Calculated properties

1. L21 Ni₂TiGa: OFR2 magnetization M 0.00 μB/atom
2. La₃Ni (space group Pnma): r2SCAN+rVV10 magnetization M 0.00 μB/atom